{"formula": "AgInTeSe", "sg": "I212121", "case": "gap: own, wavelength: 248, period: 100, width: 30, height: 150", "xc": "Meep, on r²SCAN+rVV10", "wire-grid PER at 248 nm [dB]": 40.5, "wire-grid transmittance T at λ = 248 nm [%]": 43}
{"formula": "Ba2LaGaSe5 (barium lanthanum gallium selenide)", "sg": "Ima2, orthorhombic", "case": "gap: HSE06, wavelength: 248, period: 100, width: 30, height: 150", "xc": "Meep, on r²SCAN with the gap of HSE06", "wire-grid PER at 248 nm [dB]": 40.8, "wire-grid transmittance T at λ = 248 nm [%]": 39}